Computed values

## wurtzite-type GaN with magnesium substituted on 16.7% and tantalum on 8.33% of the cation sites, stress-free, one quasi-random Ga36Mg8Ta4N48 cell
DFT (r2SCAN) results
remark: not checked against measurements
electromechanical coupling coefficient k_t²: 3.0 %